Computed values

In-Ga-Zn oxide (amorphous, 1:2:1 metal atomic ratio), O atom (bonded to 1 Ga and 2 Zn; 1.81 Å from the defect) at interstitial H (charge +1; as a hydroxyl; nearest metals Zn at 2.4 Å, Ga at 2.5 Å, In at 2.7 Å, Zn at 2.8 Å and Zn at 2.9 Å) by DFT-r2SCAN (remark: such values missed their lab check; a learned potential made the glass; the sign means little, as η is near 1) => ¹⁷O NMR quadrupolar coupling parameter C_Q 2.86 MHz, electric field gradient asymmetry parameter 0.93
In-Ga-Zn oxide (amorphous, 1:1:4 metal atomic ratio), O atom (bonded to 3 In at 2.08 to 2.11 Å), defect-free, quenched sample 5 by DFT-r2SCAN (remark: such values missed their lab check; a learned potential made the glass) => ¹⁷O NMR quadrupolar coupling parameter C_Q 3.88 MHz, electric field gradient asymmetry parameter 0.43
amorphous In-Ga-Zn oxide (In:Ga:Zn = 1:3:6), O atom (bonded to 4 Zn at 1.95 to 2.11 Å), defect-free, quenched sample 6 by HSE06 on r2SCAN geometries (remark: such values missed their lab check; a learned potential made the glass) => ¹⁷O NMR quadrupolar coupling parameter C_Q 3.54 MHz
amorphous In-Zn oxide (In:Zn = 1:1), O atom (bonded to 2 In and 2 Zn; 2.71 Å from the defect) at interstitial H (charge -1; as H on metal; nearest metals Zn at 1.6 Å, Zn at 1.6 Å, In at 2.9 Å, In at 2.9 Å and In at 3.2 Å) by LAK on r2SCAN geometries (remark: such values missed their lab check; a learned potential made the glass; usually not the lowest form at this charge; includes a lasting rearrangement of the glass) => ¹⁷O NMR quadrupolar coupling parameter C_Q 1.14 MHz
amorphous In-Ga-Zn oxide (In:Ga:Zn = 3:2:1), O atom (bonded to 2 In, 1 Ga and 1 Zn; 3.70 Å from the defect) at interstitial H (charge +1; as a hydroxyl; nearest metals Ga at 2.4 Å, In at 2.6 Å, Ga at 2.7 Å, Ga at 2.7 Å and In at 3.2 Å) by LAK on r2SCAN geometries (remark: such values missed their lab check; a learned potential made the glass; the sign means little, as η is near 1) => ¹⁷O NMR quadrupolar coupling parameter C_Q -2.35 MHz
gallium zinc oxide (amorphous, 5 Ga per 1 Zn), O atom (bonded to 4 Ga; to 3 Ga without the defect; 2.94 Å from the defect) at an O vacancy with one H 2.9 Å away (charge -1; as H on metal; the missing O was bonded to 3 Ga; the metals nearest to the vacant site are Ga at 1.6 Å, Ga at 1.6 Å, Ga at 2.1 Å, Ga at 3.4 Å and Ga at 3.4 Å) by HSE06 on r2SCAN geometries (remark: such values missed their lab check; a learned potential made the glass; metals trap two of the electrons; the sign means little, as η is near 1) => ¹⁷O NMR quadrupolar coupling parameter C_Q 2.57 MHz
In-Ga-Zn oxide (amorphous, 4:1:1 metal atomic ratio), O atom (bonded to 3 In; 3.16 Å from the defect) at an O vacancy (charge +2; the missing O was bonded to 4 In; nearest metals In at 2.2 Å, In at 2.4 Å, In at 2.5 Å, In at 2.7 Å and In at 3.6 Å) by HSE06 on r2SCAN geometries (remark: such values missed their lab check; a learned potential made the glass) => ¹⁷O NMR quadrupolar coupling parameter C_Q 6.07 MHz
In-Ga-Zn oxide (amorphous, 2:3:1 metal atomic ratio), O atom (bonded to 1 In, 1 Ga and 1 Zn; 2.08 Å from the defect) at interstitial H (charge +1; as a hydroxyl; nearest metals Ga at 2.3 Å, Zn at 2.5 Å, In at 2.6 Å, Ga at 3.0 Å and In at 3.2 Å) by LAK on r2SCAN geometries (remark: such values missed their lab check; a learned potential made the glass) => ¹⁷O NMR quadrupolar coupling parameter C_Q -4.12 MHz
gallium zinc oxide (amorphous, 2 Ga per 1 Zn), O atom (bonded to 3 Ga and 1 Zn; 2.62 Å from the defect) (the lower in coupling of 2 such) at an O vacancy holding two H (charge 0; as two H on metals; the missing O was bonded to 2 Ga and 1 Zn; nearest metals Ga at 1.7 Å, Ga at 1.9 Å, Zn at 2.0 Å, Zn at 3.0 Å and Ga at 3.1 Å) by DFT-r2SCAN (remark: such values missed their lab check; a learned potential made the glass) => ¹⁷O NMR quadrupolar coupling parameter C_Q -3.23 MHz, electric field gradient asymmetry parameter 0.56
amorphous In-Zn oxide (In:Zn = 2:1), O atom (bonded to 3 In; 3.87 Å from the defect) at interstitial H (charge -1; as H on metal; nearest metals In at 1.8 Å, In at 1.9 Å, In at 3.0 Å, In at 3.4 Å and Zn at 3.7 Å) by HSE06 on r2SCAN geometries (remark: such values missed their lab check; a learned potential made the glass; usually not the lowest form at this charge; includes a lasting rearrangement of the glass) => ¹⁷O NMR quadrupolar coupling parameter C_Q 3.88 MHz
indium zinc oxide (amorphous, 1 In per 2 Zn), O atom (bonded to 1 In and 3 Zn at 1.99 to 2.23 Å), defect-free, quenched sample 6 by HSE06 on r2SCAN geometries (remark: such values missed their lab check; a learned potential made the glass) => ¹⁷O NMR quadrupolar coupling parameter C_Q 4.48 MHz
amorphous In-Ga-Zn oxide (In:Ga:Zn = 2:1:3), O atom (bonded to 1 In, 1 Ga and 2 Zn at 1.85 to 2.30 Å), defect-free, quenched sample 7 by HSE06 on r2SCAN geometries (remark: such values missed their lab check; a learned potential made the glass) => ¹⁷O NMR quadrupolar coupling parameter C_Q 1.91 MHz
amorphous-phase InGaZnO4, O atom (bonded to 1 In, 1 Ga and 1 Zn; 2.72 Å from the defect) at an O vacancy with one H 2.2 Å away (charge -1; as H on metal; the missing O was bonded to 1 Ga and 2 Zn; the metals nearest to the vacant site are Zn at 1.6 Å, Ga at 1.7 Å, Zn at 1.7 Å, Zn at 2.7 Å and Zn at 3.3 Å) by LAK on r2SCAN geometries (remark: such values missed their lab check; a learned potential made the glass; it may ionize in a larger cell; metals trap two of the electrons, and in HSE06 such forms are almost never as stable as charge +1) => ¹⁷O NMR quadrupolar coupling parameter C_Q 4.10 MHz
indium gallium oxide (amorphous, 2 In per 1 Ga), O atom (bonded to 1 In and 3 Ga; 2.74 Å from the defect) at an O vacancy holding one H (charge +1; as H on metal; the missing O was bonded to 1 In and 2 Ga; nearest metals Ga at 1.9 Å, Ga at 2.5 Å, In at 2.6 Å, In at 2.9 Å and Ga at 3.6 Å) by LAK on r2SCAN geometries (remark: such values missed their lab check; a learned potential made the glass) => ¹⁷O NMR quadrupolar coupling parameter C_Q 1.87 MHz
amorphous-phase In2O3, O atom (bonded to 3 In; to 4 In without the defect; 3.65 Å from the defect) at an O vacancy holding two H (charge +2; as one H on metal and a hydroxyl; the missing O was bonded to 4 In; nearest metals In at 2.0 Å, In at 2.3 Å, In at 2.4 Å, In at 2.9 Å and In at 4.0 Å) by HSE06 on r2SCAN geometries (remark: such values missed their lab check; a learned potential made the glass; the sign means little, as η is near 1) => ¹⁷O NMR quadrupolar coupling parameter C_Q -4.82 MHz
gallium zinc oxide (amorphous, 1 Ga per 5 Zn), O atom (bonded to 4 Zn at 1.91 to 2.49 Å), defect-free, quenched sample 7 by HSE06 on r2SCAN geometries (remark: such values missed their lab check; a learned potential made the glass) => ¹⁷O NMR quadrupolar coupling parameter C_Q -4.48 MHz